Task: estimate the r²SCAN+rVV10 result for P21/c HfO₂ co-doped with 3.12% La on the cation sublattice and 1.56% F on the anion sublattice (zero pressure, one Hf₃₁LaO₆₃F SQS) (remark: not checked against measurements).
Answer: shortest edge of the pseudocubic cell 5.115 Å, middle edge of the pseudocubic cell 5.201 Å and longest edge of the pseudocubic cell 5.274 Å

Q: What does HSE06 on r²SCAN geometries give for an O atom (bonded to 2 Ga and 2 Zn at 1.91 to 2.17 Å) in non-crystalline In–Ga–Zn oxide with [In]:[Ga]:[Zn] = 1:3:2 (quenched structure 3, no defects) (remark: such values missed their lab check; a learned potential made the glass; the sign means little, as η is near 1)?
A: The quadrupole coupling C_Q of ¹⁷O is 3.12 MHz.

Task: estimate the B2GP-PLYP-D3(BJ)//ωB97X-D3(BJ) result for gaseous YCp3 (name: tris(cyclopentadienyl)yttrium) (remark: not checked against measurements; more diffuse functions might bind the anion more).
Answer: adiabatic electron affinity 0.32 eV and anion vertical detachment energy 0.25 eV

Q: What does r2SCAN give for an O atom (bonded to 1 In and 3 Zn; 2.58 Å from the defect) at an O vacancy holding two H (charge 0; as two H on metals; the missing O was bonded to 2 In and 2 Zn; nearest metals Zn at 2.1 Å, Zn at 2.2 Å, In at 2.2 Å, In at 2.5 Å and Zn at 3.5 Å) in amorphous In-Ga-Zn oxide (In:Ga:Zn = 1:1:2) (remark: such values missed their lab check; a learned potential made the glass)?
A: The quadrupole coupling C_Q of ¹⁷O is 0.80 MHz and the field-gradient asymmetry η is 0.57.

Task: estimate the r²SCAN+rVV10 result for CO adsorbed on Si(111), with one Cl on each top Si atom (coverage 0.87 per nm², intact) (remark: not checked against measurements).
Answer: adsorption energy (negative if bound) -0.09 eV

Task: estimate the HSE06 on r²SCAN+rVV10 geometries result for w-GaN:Dy with Dy at 8.33% of cation sites (stress-free, one Ga₄₄Dy₄N₄₈ SQS, most favourable unconstrained ferroelectric reversal path identified in a cell of 48 f.u.) (remark: 4f levels left out).
Answer: calculated band gap (at the transition state) 2.98 eV

Q: What does rev-vdW-DF2 give for solid Cu(C9H15N2)2 (C9H15N2 has SMILES CCN=C(C)C=C1CCC[N-]1) (molecular crystal, SG C2/c, 2 f.u./primitive cell)?
A: The density is 1.333 g/cm³, the lattice constant along the unique axis is 8.087 Å and the lowest optical phonon wavenumber at Γ is 10 cm-1.

Q: What does r2SCAN give for interstitial H in amorphous Ga-Zn oxide (Ga:Zn = 5:1) (charge -1, with H bonded to Ga at 1.56 Å, and 2.35 Å from the nearest O) (remark: a learned potential made the glass; this method's wavenumbers just missed their lab check)?
A: The highest harmonic wavenumber of H is 1927 cm-1 and the Bader charge of H is -0.40 e.

Task: estimate the r²SCAN-D4//ωB97X-D3(BJ) result for the gas-phase dissociative ionization e⁻ + AlMe2(SH) → AlMe(SH)⁺ + CH3 + 2 e⁻ (remark: not checked against measurements).
Answer: thermochemical threshold energy at 0 K 10.04 eV

Task: estimate the ωB97M-V//ωB97X-D3(BJ) result for the gas-phase ion-pair formation e⁻ + 1-C6H12 → nPr⁺ (rearranged) + allyl⁻ + e⁻ (parent molecule: 1-hexene, allyl: allyl radical) (remark: not checked against measurements).
Answer: thermochemical threshold energy at 0 K 9.72 eV

Q: What does r2SCAN give for a Ga atom (bonded to 5 O; to 4 O without the defect; 3.69 Å from the defect) at an O vacancy holding one H (charge -1; as H on metal; the missing O was bonded to 2 In and 1 Ga; nearest metals Ga at 1.9 Å, In at 2.0 Å, In at 2.2 Å, Zn at 3.3 Å and Zn at 3.4 Å) in amorphous InGaZnO4 of low density (4.75 g/cm³) (remark: such values missed their lab check; a learned potential made the glass; the structure isn't a minimum in HSE06; metals trap two of the electrons, and in HSE06 such forms are almost never as stable as charge +1)?
A: The quadrupole coupling C_Q of ⁷¹Ga is 9.1 MHz and the field-gradient asymmetry η is 0.74.

Task: estimate the optB88-vdW//rev-vdW-DF2 result for the reaction Ti(N(CH3)2)* + H* → Ti* + HN(CH3)2* on Si-terminated TiSi(210) (axes b < c < a) (remark: this method puts whole depositions too far uphill).
Answer: reaction energy (each species adsorbed separately) 0.57 eV

Q: What does optB88-vdW//rev-vdW-DF2 give for the reaction CNH2* → NH2* + C* on Ni/Si-terminated NiSi(111) (remark: not checked against measurements; the surface itself rearranges)?
A: The reaction energy (each species adsorbed separately) is -0.50 eV.

Task: estimate the RPBE//rev-vdW-DF2 result for SiHBr₃* → SiBr₃* + H* on the Si-terminated NbSi₂(10-12) surface (remark: no saddle was found on the path).
Answer: energy of the proposed path's top relative to the gas-phase reactant 0.35 eV

Task: estimate the scalar-relativistic r²SCAN result for an isolated pair of neutral Mg and Xe atoms (lowest electronic state found, relative to the separate atoms) (remark: not checked against measurements).
Answer: interaction energy (0.2 Å apart) 11281.7 eV, interaction energy (0.25 Å apart) 6965.3 eV, interaction energy (0.3 Å apart) 4642.6 eV, interaction energy (0.35 Å apart) 3230.3 eV, interaction energy (0.4 Å apart) 2286.4 eV and interaction energy (0.45 Å apart) 1657.6 eV

Q: What does PBEsol give for Ru(0001)-supported Sn3 cluster (most stable configuration found, no reaction with the surface) (remark: the same calculation in r2SCAN+rVV10 missed its lab check; the program warned about an electronic state)?
A: The binding energy per atom against free atoms (positive if bound) is 4.95 eV.

Task: estimate the scalar-relativistic r²SCAN result for an isolated pair of neutral Cl and Sc atoms (lowest electronic state found, positive if the Sc end is positive).
Answer: dipole moment (1 Å apart) 1.11 D, dipole moment (1.1 Å apart) 0.88 D, dipole moment (1.2 Å apart) 0.19 D, dipole moment (1.3 Å apart) 0.57 D, dipole moment (1.4 Å apart) 0.90 D and dipole moment (1.5 Å apart) 0.92 D

Task: estimate the r²SCAN-D4/SMD//B3LYP-D4 result for the splitting by F⁻, with water as the solvent, of the Zr–N bond in the ZrF₃-NHZr(OH)₃ cluster used to model the oxidised surface of a nitride of zirconium (3 additional explicit waters, etchant concentration 1 mol/L, via initial coordination of the entering group to the metal) (remark: this method missed its lab check; the change with temperature is unreliable; the metal has fewer neighbors than in many solids, so may react far more easily than its film; the metal may hold too few waters; ωB97M-V's barriers on metals are below measured ones; forms with a further bridge, which can be much lower, were left out).
Answer: log10 of the Eyring rate per bond in s⁻¹ (80 °C, 1 mol/L of etchant) 1.6

Q: What does HSE06 on r²SCAN geometries give for an O atom (bonded to 3 In and 1 Zn; 3.94 Å from the defect) at interstitial H (charge -1; as a hydroxyl; nearest metals Zn at 2.4 Å, Zn at 2.5 Å, In at 2.5 Å, In at 2.6 Å and In at 2.7 Å) in amorphous In-Zn oxide (In:Zn = 1:1) (remark: such values missed their lab check; a learned potential made the glass; it may ionize in a larger cell; metals trap two of the electrons, and in HSE06 such forms are almost never as stable as charge +1; includes a lasting rearrangement of the glass)?
A: The quadrupole coupling C_Q of ¹⁷O is 2.83 MHz.

Q: What does RPBE ΔSCF on r²SCAN+rVV10 geometries give for a surface Ir atom (bonded to 9 Ir, and to O of the adsorbate; 0.1 Å above the adsorbate-free surface's top heavy atom) beside intact adsorbed acetic acid on bare Ir(111) slab (surface coverage 0.98 nm⁻²)?
A: The core-level Ir 4f7/2 binding energy (from the Fermi level, calibrated to one measured line) is 60.69 eV and the core-level Ir 4f7/2 binding-energy shift (relative to the substrate's own line) is -0.12 eV.

Task: estimate the ωB97M-V//r²SCAN+rVV10 result for an inhibitor layer of iodoethane (bound by EtI → C2H5* + I*) on OH-terminated amorphous HfO₂ (6.7 OH nm⁻²) (A = 1.19 nm² per cell) (remark: r2SCAN+rVV10 missed its lab check on layers' densities and losses; one patch of a glass that a learned potential made).
Answer: reaction energy per added molecule (from 0 to 0.8 per nm²) -1.55 eV, reaction energy per added molecule (from 0.8 to 1.7 per nm²) -1.27 eV and reaction energy per added molecule (from 1.7 to 2.5 per nm²) -0.31 eV

Q: What does HSE06 give for Cr on Ti's site in rutile TiO2 (P42/mnm) (remark: less sure for a partly filled d or f shell; the host's gap is unsure; this method missed its lab check)?
A: The transition level above valence band (+2/+1) is 0.52 eV, the transition level below conduction band (+2/+1) is 2.89 eV, the transition level above valence band (-1/-2) is 2.98 eV and the transition level below conduction band (-1/-2) is 0.43 eV.

Task: estimate the rev-vdW-DF2 result for an adlayer of CO on Al-terminated θ-CuAl2(001) (1.46 nm² cell) (remark: not checked against measurements; the surface itself rearranges; at best metastable in rev-vdW-DF2; lies above a mixture of thinner and denser layers in rev-vdW-DF2).
Answer: mean adsorption energy per adsorbate (negative if bound) (8.2 per nm²) -0.83 eV and mean adsorption energy per adsorbate (negative if bound) (13.7 per nm²) -0.57 eV

Task: estimate the transition-state theory on rev-vdW-DF2//r²SCAN+rVV10 result for tris(acetylacetonato)ruthenium adsorbed on a full inhibitor layer of (dimethylamino)trimethylsilane (bound by SiMe3(NMe2) + H* → SiC3H9* + C2H7N; 2.8 per nm²), less one molecule per cell, on OH-terminated amorphous SiO₂ (4.1 OH nm⁻²) (A = 1.45 nm² per cell) (remark: not checked against measurements; crowded by its periodic images; one patch of a glass that a learned potential made; the slab has a lower form; with estimated vibrations).
Answer: Arrhenius activation energy of molecular desorption (250 °C) 0.66 eV, log10 of the rate constant of molecular desorption in s⁻¹ (150 °C) 11.3 and log10 of the rate constant of molecular desorption in s⁻¹ (250 °C) 12.9